First-principles data

## YRh2 (space group Fd-3m), (100) surface
r2SCAN meta-GGA results
E_surf: 1.88 J m⁻²

## CdMgSi₂P₄ (space group I4̄, No. 82)
ensemble Monte Carlo (on r2SCAN's valleys corrected by HSE06) results
electron drift velocity at 100 kV/cm: 1.19 10⁷ cm/s

## LiMg3Ga (space group Cmcm)
r2SCAN meta-GGA results
theoretical energy band gap: 0.00 eV

## Fe2Ni7 (space group P-31m)
r2SCAN meta-GGA results
formation energy from the elements: -0.04 eV/atom